Simulation summary

Compound; Space group; Case; Method; Absorption cross section normalized to the geometric cross section at 1064 nm; Spectral position of the disk resonance [nm]; Ratio of the disk's absorption cross section at resonance to its geometric cross section
cubic K1 Mo1 O3; Pm-3m; wavelength: 1064, diameter: 100, height: 30; FDTD; 4.59; 1096; 5.25